Computed values

* Fe4Co6MnPdNi4 [Fmmm]: GGA-PBEsol density 9.158 g/cm3, mean nearest-neighbour distance 2.448 angstrom, length of lattice vector a 6.956 angstrom, b lattice parameter 7.085 angstrom, c 14.32 angstrom, average distance from Mn to its 12 nearest neighbors 2.528 angstrom
* Ni3RuSi8 [Pm-3m]: GGA-PBEsol density 5.170 g/cm3, mean nearest-neighbour distance 2.347 angstrom, length of lattice vector a 5.442 angstrom, average distance from Ni to its 8 nearest neighbors 2.343 angstrom, average distance from Ru to its 8 nearest neighbors 2.400 angstrom
* trigonal B6N3As2P [No. 157]: DFT-LDA density 4.351 g/cm3, mean nearest-neighbour distance 1.699 angstrom, length of lattice vector a 5.070 angstrom, c 4.932 angstrom, average distance from P to its 4 nearest neighbors 1.873 angstrom, average distance from As to its 4 nearest neighbors 1.954 angstrom
* tetragonal ordered Mg0.75Cd0.25Cu2 [No. 115]: r²SCAN density 6.807 g/cm3, mean nearest-neighbour distance 2.594 angstrom, length of lattice vector a 4.936 angstrom, c 6.946 angstrom, average distance from Mg to its 16 nearest neighbors 2.920 angstrom, average distance from Cd to its 16 nearest neighbors 2.925 angstrom
* ThAlPt2 [Cmcm]: r²SCAN density 13.25 g/cm3, mean nearest-neighbour distance 2.696 angstrom, b lattice parameter 11.31 angstrom, c 4.304 angstrom, average distance from Pt to its 12 nearest neighbors 3.068 angstrom, average distance from Al to its 12 nearest neighbors 2.974 angstrom
* rhombohedral InAlO3 [No. 161]: GGA-PBE density 5.981 g/cm3, mean nearest-neighbour distance 1.950 angstrom, length of lattice vector a 5.197 angstrom, c 13.52 angstrom, average distance from In to its 6 nearest neighbors 2.212 angstrom
* tetragonal Y2VPO8 [No. 119]: GGA-PBEsol density 4.279 g/cm3, mean nearest-neighbour distance 1.741 angstrom, length of lattice vector a 7.009 angstrom, c 6.126 angstrom, average distance from V to its 4 nearest neighbors 1.704 angstrom, average distance from P to its 4 nearest neighbors 1.555 angstrom
* TlZn3 [Immm]: GGA-PBEsol density 8.979 g/cm3, mean nearest-neighbour distance 2.678 angstrom, length of lattice vector a 2.865 angstrom, b lattice parameter 5.277 angstrom, c 9.801 angstrom, average distance from Tl to its 12 nearest neighbors 3.072 angstrom